MeSH adsorbed on amorphous SiO2 with 4.1 OH per nm² (not dissociated, surface concentration 0.69E14 cm-2) was studied in r2SCAN+rVV10 (remark: one small patch, and a learned potential made the glass; the surface is metastable, as it has a lower form), where its net Bader charge on the adsorbate equals 0.06 e and its vacuum level shift on adsorption equals 0.30 eV.

Within LAK on r2SCAN geometries, a Ga atom (bonded to 4 O; 3.61 Å from the defect) at an O vacancy holding two H (charge +2; as one H on metal and a hydroxyl; the missing O was bonded to 2 In and 2 Zn; nearest metals Zn at 1.7 Å, Zn at 1.9 Å, In at 2.9 Å, In at 3.4 Å and Ga at 3.5 Å) in amorphous InGaZnO4 (cooled at 270 K/ps) (remark: such values missed their lab check; a learned potential made the glass; includes a lasting rearrangement of the glass) is found to have a quadrupole coupling C_Q of ⁷¹Ga of -10.9 MHz.

an isolated pair of neutral P and Zn atoms (lowest electronic state found, relative to the separate atoms) was studied in scalar-relativistic Hartree-Fock (remark: not checked against measurements), where its interaction energy (0.2 Å apart) equals 8569.0 eV, its interaction energy (0.25 Å apart) equals 5361.5 eV, its interaction energy (0.3 Å apart) equals 3503.1 eV, its interaction energy (0.35 Å apart) equals 2355.3 eV, its interaction energy (0.4 Å apart) equals 1637.3 eV and its interaction energy (0.45 Å apart) equals 1179.9 eV.

Within r2SCAN+rVV10, the reaction HF(g) → HF(surface, split or whole) on rearranged hydroxylated h-La$_{2}$O$_{3}$(0001) (OH-terminated) + 6.7 adsorbed HF/nm² (surface unit cell of 1.20 nm²) (remark: not checked against measurements; a rebuilt layer, which a real surface needn't reach) is found to have a mean reaction energy (from zero up to this coverage) of -2.02 eV and a mean reaction energy (from 5.0 per nm² up to this coverage) of -1.64 eV.